Simulation summary

Formula & Case & Theory & Remark & Result \\
\hline
monoclinic ScTaO$_4$(110)/cubic Dy$_2$O$_3$(110) heterojunction & - & r2SCAN+rVV10 with HSE06 band edges & 4f levels left out & ΔE$_v$ (ScTaO$_4$ relative to Dy$_2$O$_3$) -0.20 eV; ΔE$_c$ (ScTaO$_4$ relative to Dy$_2$O$_3$) 0.10 eV \\
tetragonal NbPd$_3$(001)/tetragonal Nd$_2$O$_2$Te(102) stack & - & r2SCAN+rVV10 & - & shortest nearest-neighbour distance across the interface 1.97 angstrom; interfacial dipole 2.17 eV \\
N in place of Ge at the interface of NiGe(001) on Ge(001) & 1.03×10¹⁴ per cm² & HSE06 & another sort of site lies lower; the Fermi level reaches a band edge; an idealized interface; the same calculation in r2SCAN failed its lab check & n-type Schottky barrier Φ$_{Bn}$ 0.58 eV; Schottky barrier height for holes 0.16 eV \\
WSi$_2$ contact to Si(111), with segregated Be & - & r²SCAN & - & specific interface energy γ$_i$ 1.71 J/m2 \\
interface between CuAu(101) and B-terminated MoB$_2$(0001) & - & r2SCAN+rVV10 & - & work of separation W$_{sep}$ 2.55 J/m2; work of adhesion (capped at twice the metal surface energy) 2.55 J/m2; interfacial distance 2.11 angstrom \\
hexagonal CdSe(11-20)/rhombohedral NaScO$_2$(10-14) stack & - & r2SCAN+rVV10 & - & work of separation W$_{sep}$ 0.39 J/m2; shortest nearest-neighbour distance across the interface 2.30 angstrom; interfacial dipole 1.15 eV \\
fluorite-type PrH$_2$(111)/cubic Ar(111) interface & - & r2SCAN+rVV10 with HSE06 band edges & this method failed a lab check: a barrier's change between two metals on one substrate; 4f levels left out & Schottky barrier height for electrons 2.23 eV; Schottky barrier height for holes 8.18 eV \\
SiO$_2$(110) [I-42d]/hexagonal Ru(10-11) stack & - & r2SCAN+rVV10 & an idealized interface; this method failed its lab check & inverse interfacial capacitance density in the static limit -2.6 m²/F; excess equivalent oxide thickness Δt$_{eq}$ with ions relaxed in the field -0.9 angstrom \\
Be contact to AlGaN$_2$(10-10) & - & r2SCAN with HSE06 band edges & this method failed its lab check & Schottky barrier height for electrons 1.33 eV; Schottky barrier height for holes 2.85 eV \\
Au$_3$Mo/HfO$_2$ stack & - & r2SCAN with HSE06 band edges & a learned potential made the glass; doubtful & Schottky barrier height for holes 3.313 eV \\
PtSn contact to GaN(000-1) & - & r2SCAN with HSE06 band edges & this method failed its lab check & Schottky barrier height for electrons 1.98 eV; Schottky barrier height for holes 1.17 eV \\
cubic ScAl$_3$(100)/cubic CrN(100) stack & - & r2SCAN+rVV10 & - & shortest nearest-neighbour distance across the interface 1.94 angstrom; interfacial dipole 0.95 eV \\
P21/m MoTe2(001) on Fm-3m CaF2(111) & - & r2SCAN+rVV10 & - & shortest nearest-neighbour distance across the interface 3.31 angstrom; interfacial dipole 0.03 eV \\
cubic Y$_2$Ti$_2$O$_7$(110)/orthorhombic GeS(001) stack & - & r2SCAN+rVV10 & - & work of separation W$_{sep}$ 0.56 J/m2; shortest nearest-neighbour distance across the interface 1.88 angstrom; interfacial dipole -1.57 eV \\
Pm-3n Nb3Sn(110) on P63/mmc Ti2AlN(0001) & - & r2SCAN+rVV10 & - & work of separation W$_{sep}$ 4.13 J/m2; shortest nearest-neighbour distance across the interface 2.39 angstrom; contact potential V$_c$ -1.17 eV \\
bcc Mo(111)/trigonal HfSe$_2$(0001) stack & - & r2SCAN+rVV10 & - & shortest nearest-neighbour distance across the interface 2.42 angstrom; interfacial dipole -1.02 eV \\